Calculated properties

Crystal; Space group; Theory; Spectral reflectance R(λ) at 450 nm [%]; Spectral reflectance R(λ) at 550 nm [%]; Spectral reflectance R(λ) at 633 nm [%]; Spectral reflectance R(λ) at 650 nm [%]
SrNi₅Ge₂; Immm; r²SCAN; 50; 58; 62; 63
Ca₂ScRh₄As₃; P4̄m2; r²SCAN; 45; 44; 48; 47